Computed values

Within r2SCAN meta-GGA, a Zn atom (bonded to 4 O; 2.85 Å from the defect) at an O vacancy (charge 0; the missing O was bonded to 3 In; nearest metals In at 1.5 Å, In at 2.1 Å, In at 2.5 Å, Zn at 2.8 Å and Zn at 3.3 Å) in amorphous oxide with a metal composition of In:Ga:Zn = 4:2:3 (remark: not checked against measurements; a learned potential made the glass; with the core hole its sign may differ) is found to have an initial-state contribution to the Zn 1s binding energy shift from the average over Zn atoms in the defect-free film of -0.02 eV and an initial-state zinc 1s core-electron binding energy minus that of the same atom without the defect of 0.09 eV.

Within r2SCAN meta-GGA, a Zn atom (bonded to 4 O; 2.04 Å from the defect) at an O vacancy (charge +2; the missing O was bonded to 4 Zn; nearest metals Zn at 1.9 Å, Zn at 2.0 Å, Zn at 2.1 Å, Zn at 2.5 Å and Zn at 2.9 Å) in a-InZnO (In:Zn = 1:5) (remark: not checked against measurements; a learned potential made the glass; without the cell's charged background, about 0.2 eV higher per unit of positive charge; with the core hole its sign may differ) is found to have an initial-state contribution to the Zn 1s binding energy shift from the average over Zn atoms in the defect-free film of 0.84 eV and an initial-state zinc 1s core-electron binding energy minus that of the same atom without the defect of 0.52 eV.

A Zn atom (bonded to 3 O; to 4 O without the defect; 2.49 Å from the defect) at an O vacancy (charge +2; the missing O was bonded to 1 Ga and 2 Zn; nearest metals Zn at 2.5 Å, Zn at 2.5 Å, Ga at 2.9 Å, Ga at 3.1 Å and Ga at 3.4 Å) in a-GaZnO (Ga:Zn = 1:2) was studied in r2SCAN meta-GGA (remark: not checked against measurements; a learned potential made the glass; includes a lasting rearrangement of the glass; without the cell's charged background, about 0.2 eV higher per unit of positive charge; with the core hole its sign may differ), where its initial-state contribution to the Zn 1s binding energy shift from the average over Zn atoms in the defect-free film equals 0.76 eV and its initial-state zinc 1s core-electron binding energy minus that of the same atom without the defect equals 0.70 eV.

Within r2SCAN meta-GGA, a Zn atom (bonded to 4 O; 2.58 Å from the defect) at an O vacancy holding two H (charge +2; as one H on metal and a hydroxyl; the missing O was bonded to 4 In; nearest metals In at 2.0 Å, In at 2.1 Å, In at 2.4 Å, In at 2.6 Å and In at 3.5 Å) in a-InZnO (In:Zn = 1:1) (remark: not checked against measurements; a learned potential made the glass; without the cell's charged background, about 0.2 eV higher per unit of positive charge; with the core hole its sign may differ) is found to have an initial-state contribution to the Zn 1s binding energy shift from the average over Zn atoms in the defect-free film of -0.34 eV and an initial-state zinc 1s core-electron binding energy minus that of the same atom without the defect of 0.18 eV.

A Zn atom (bonded to 4 O; 3.61 Å from the defect) (the lower in shift of 2 such) at interstitial H (charge +1; as a hydroxyl; nearest metals In at 2.6 Å, In at 2.6 Å, Ga at 2.8 Å, Zn at 3.4 Å and In at 3.5 Å) in amorphous InGaZnO4 of low density (4.75 g/cm³) was studied in r2SCAN meta-GGA (remark: not checked against measurements; a learned potential made the glass; without the cell's charged background, about 0.2 eV higher per unit of positive charge; with the core hole its sign may differ), where its initial-state contribution to the Zn 1s binding energy shift from the average over Zn atoms in the defect-free film equals -0.27 eV and its initial-state zinc 1s core-electron binding energy minus that of the same atom without the defect equals -0.07 eV.

Within r2SCAN meta-GGA, a Zn atom (bonded to 4 O; 3.39 Å from the defect) at interstitial H (charge -1; as H on metal; nearest metals In at 1.8 Å, In at 2.1 Å, In at 2.7 Å, Zn at 3.1 Å and Zn at 3.4 Å) in a-InZnO (In:Zn = 2:1) (remark: not checked against measurements; a learned potential made the glass; usually not the lowest form at this charge; without the cell's charged background, about 0.2 eV higher per unit of positive charge; with the core hole its sign may differ) is found to have an initial-state contribution to the Zn 1s binding energy shift from the average over Zn atoms in the defect-free film of 0.39 eV and an initial-state zinc 1s core-electron binding energy minus that of the same atom without the defect of 0.11 eV.

A Zn atom (bonded to 4 O; 3.83 Å from the defect) at an O vacancy (charge 0; the missing O was bonded to 2 Ga and 2 Zn; nearest metals Ga at 1.4 Å, Ga at 1.6 Å, Zn at 2.3 Å, Zn at 2.8 Å and Zn at 2.9 Å) in a-GaZnO (Ga:Zn = 1:1) was studied in r2SCAN meta-GGA (remark: not checked against measurements; a learned potential made the glass; with the core hole its sign may differ), where its initial-state contribution to the Zn 1s binding energy shift from the average over Zn atoms in the defect-free film equals 0.12 eV and its initial-state zinc 1s core-electron binding energy minus that of the same atom without the defect equals 0.07 eV.

Within r2SCAN meta-GGA, a Zn atom (bonded to 4 O and 1 H; to 5 O without the defect; 1.86 Å from the defect) at an O vacancy holding one H (charge +1; as H on metal; the missing O was bonded to 1 In and 3 Zn; nearest metals Zn at 1.9 Å, Zn at 1.9 Å, Zn at 1.9 Å, In at 2.4 Å and Zn at 3.4 Å) in amorphous oxide with a metal composition of In:Ga:Zn = 1:1:4 (remark: not checked against measurements; a learned potential made the glass; without the cell's charged background, about 0.2 eV higher per unit of positive charge; with the core hole its sign may differ) is found to have an initial-state contribution to the Zn 1s binding energy shift from the average over Zn atoms in the defect-free film of 0.74 eV and an initial-state zinc 1s core-electron binding energy minus that of the same atom without the defect of 0.75 eV.

Within r2SCAN meta-GGA, a Zn atom (bonded to 4 O and 1 H; to 5 O without the defect; 1.85 Å from the defect) at an O vacancy holding one H (charge -1; as H on metal; the missing O was bonded to 3 Ga and 1 Zn; nearest metals Ga at 2.0 Å, Ga at 2.2 Å, Ga at 2.4 Å, Zn at 2.4 Å and Ga at 3.0 Å) in amorphous In-Ga-Zn oxide (In:Ga:Zn = 1:3:2) (remark: not checked against measurements; a learned potential made the glass; it may ionize in a larger cell; metals trap two of the electrons, and in HSE06 such forms are almost never as stable as charge +1; includes a lasting rearrangement of the glass; without the cell's charged background, about 0.2 eV higher per unit of positive charge; with the core hole its sign may differ) is found to have an initial-state contribution to the Zn 1s binding energy shift from the average over Zn atoms in the defect-free film of 0.24 eV and an initial-state zinc 1s core-electron binding energy minus that of the same atom without the defect of 0.30 eV.

Within r2SCAN meta-GGA, a Zn atom (neighbours O at 1.89, 1.95 and 1.99 Å; H at 1.66 Å; nearest metal Zn at 3.10 Å; 1.66 Å from the defect) at an O vacancy holding two H (charge 0; as two H on metals; the missing O was bonded to 4 Zn; nearest metals Zn at 1.7 Å, Zn at 1.8 Å, Zn at 2.8 Å, Zn at 2.9 Å and Zn at 3.7 Å) in a-GaZnO (Ga:Zn = 1:5) (remark: not checked against measurements; a learned potential made the glass; with the core hole its sign may differ) is found to have an initial-state contribution to the Zn 1s binding energy shift from the average over Zn atoms in the defect-free film of 0.22 eV and an initial-state zinc 1s core-electron binding energy minus that of the same atom without the defect of 0.05 eV.

Within r2SCAN meta-GGA, a Zn atom (bonded to 4 O; 2.68 Å from the defect) at an O vacancy holding two H (charge +2; as one H on metal and a hydroxyl; the missing O was bonded to 2 In and 2 Zn; nearest metals Zn at 1.8 Å, In at 2.1 Å, In at 2.4 Å, Zn at 3.0 Å and Ga at 3.4 Å) in amorphous oxide with a metal composition of In:Ga:Zn = 1:1:2 (remark: not checked against measurements; a learned potential made the glass; without the cell's charged background, about 0.2 eV higher per unit of positive charge; with the core hole its sign may differ) is found to have an initial-state contribution to the Zn 1s binding energy shift from the average over Zn atoms in the defect-free film of 0.06 eV and an initial-state zinc 1s core-electron binding energy minus that of the same atom without the defect of 0.22 eV.

A Zn atom (bonded to 4 O; 2.77 Å from the defect) at interstitial H (charge +1; as a hydroxyl; nearest metals Zn at 2.6 Å, Ga at 2.7 Å, Zn at 2.8 Å, Zn at 2.8 Å and In at 2.9 Å) in amorphous oxide with a metal composition of In:Ga:Zn = 5:1:6 was studied in r2SCAN meta-GGA (remark: not checked against measurements; a learned potential made the glass; without the cell's charged background, about 0.2 eV higher per unit of positive charge; with the core hole its sign may differ), where its initial-state contribution to the Zn 1s binding energy shift from the average over Zn atoms in the defect-free film equals 0.34 eV and its initial-state zinc 1s core-electron binding energy minus that of the same atom without the defect equals 0.02 eV.